DFT results

trigonal SnGe$_{3}$ (P3m1, trigonal), under biaxial strain of +1.5% in the (11-20) plane by r²SCAN → near-Fermi-level density of states (DOS, window half-width ≈ 0.2 eV) 0.051 states/eV per atom, energy difference ΔE with respect to the unstrained lattice 4.577 meV/atom, mean biaxial stress (tension positive) 2.018 GPa
hexagonal SiC (silicon carbide) (P-6m2, hexagonal) by optB86b-vdW → near-Fermi-level density of states (DOS, window half-width ≈ 0.2 eV) 0.289 states/eV per atom, average electron speed at the Fermi level 10.71 10⁵ m/s, total-energy difference E − E_Cm 1035 meV/atom
orthorhombic Zr$_{2}$VRu$_{3}$Si$_{3}$ (Amm2, orthorhombic), under biaxial strain of +1.2% in the (001) plane by PBE → near-Fermi-level density of states (DOS, window half-width ≈ 0.2 eV) 0.657 states/eV per atom, spin polarization near the Fermi level 22.09 %, max. atomic spin moment m$_{s}$ 0.945 Bohr magnetons, energy difference ΔE with respect to the unstrained lattice 4.613 meV/atom, mean biaxial stress (tension positive) 3.901 GPa
hexagonal CrMoN$_{2}$ (P6$_{3}$/mmc, hexagonal), under biaxial strain of +2.4% in the (0001) plane by optB88-vdW → near-Fermi-level density of states (DOS, window half-width ≈ 0.2 eV) 0.711 states/eV per atom, energy difference ΔE with respect to the unstrained lattice 18.82 meV/atom, mean biaxial stress (tension positive) 14.05 GPa